compound & symmetry & case & functional & remark & result \\
\hline
Al1 O6 Sc1 Te1 & #163 & hole transport & HSE06 + spin-orbit coupling & - & Seebeck coefficient at 600 K (doping 1e+18 per cm³) 841 μV/K; Seebeck coefficient at 600 K (doping 1e+19 per cm³) 643 μV/K; Seebeck coefficient at 600 K (doping 1e+20 per cm³) 445 μV/K; Seebeck coefficient at 600 K (doping 1e+21 per cm³) 250 μV/K \\
Cu1 K1 O1 & #139 & - & r²SCAN + spin-orbit coupling & The undoped crystal's own electrons and holes change the coefficient by 10 μV/K or more up to 10¹⁸ per cm³ at 900 K, and the second set's often at heavier doping and lower temperature too. Those values hang on the gap, and on giving electrons and holes the same relaxation time. r2SCAN usually makes a gap too narrow; The holes are so heavy that they may hop rather than move in bands, which the calculation assumes & undoped Seebeck coefficient (900 K) -885 μV/K \\
Ba1 Cu2 F8 & #5 & - & r2SCAN & signs depend on the cell's orientation & piezoelectric stress coefficient (e34) 0.04 C/m²; piezoelectric stress coefficient (e36) -0.14 C/m² \\
lithium vanadyl arsenate (LiVO(AsO$_{4}$)) & #62 & - & r²SCAN+U and HSE06 & - & static permittivity 10 \\